compound, space group, case, functional, result, experiment
wurtzite MgO, P6_3mc, -2% biaxial strain in the (10-10) plane, GW (G0W0 from PBE), calculated band gap Eg 5.60 eV, "unstrained MgO (magnesia, Fm-3m): band gap 7.8 eV"
TaW2N3, I4/mmm, -, PET-OMat-S (machine-learned potential), lowest zone-center optical phonon frequency (negative if imaginary) -69.65 cm^-1, -
KYTi2O6, P4/mmm, at 6 GPa, GGA-PBE, cell volume per atom 11.4 Å^3/atom, -
Ba3Mo2O7, I4/mmm, -, GGA-PBEsol, cell volume per atom 14.3 Å^3/atom, -
Sn2Ge5Si, P3m1, +0.75% uniaxial strain along [0001], DFT-LDA, cell volume per atom 24.7 Å^3/atom, -
HfZrS3Se, P3m1, +2% uniaxial strain along [0001], MACE-MPA-0+D3(BJ) (machine-learned potential), cell volume per atom 22.8 Å^3/atom, -
cubic perovskite CsCdF3, Pm-3m, -, GGA-PBE, average electron effective mass 0.41 m₀, -
Sr3P4, Fdd2, +1.5% uniaxial strain along [001], GGA-PBEsol, calculated smallest direct gap 1.089 eV, -
wurtzite CdSe, P6_3mc, -, GGA-PBEsol, lattice parameter a 4.308 Å; c 7.031 Å; mass density 5.625 g/cm^3; mean nearest-neighbour (NN) spacing 2.636 Å, "a = 4.3, c = 7.007 Å (wurtzite), density 5.66 g/cm³"
Sr2ZrPbO6, P4/mmm, -, MACE-MPA-0 (machine-learned potential), heat of formation -2.56 eV/atom, -
CrB-type ThIr, -, -, GGA-PBEsol, "electronic DOS in a window of about ±0.2 eV centered on the Fermi energy 0.598 states/eV per atom; mean carrier speed at the Fermi energy 6.107 10⁵ m/s; VRH shear modulus G 24.26 GPa; aggregate Young's modulus Y (VRH) 68.99 GPa; ν (Hill average) 0.422; speed of sound (longitudinal, polycrystalline) 3.406 km s⁻¹", -
NbAs, I4_1md, +1% biaxial strain in the (001) plane, GGA-PBEsol, lowest zone-center optical phonon frequency (negative if imaginary) 143.1 cm^-1, -